Computed values

Q: What does r²SCAN+U give for alpha-ferrous sulfate?
A: The electron effective mass is 11.00 m₀.